{"formula": "Bi2K2Pd", "sg": "#65", "xc": "r²SCAN+rVV10", "DOS at the Fermi level [per eV per atom]": 0.446}
{"formula": "PSU", "sg": "#129", "xc": "r2SCAN meta-GGA", "DOS at the Fermi level [per eV per atom]": 0.457}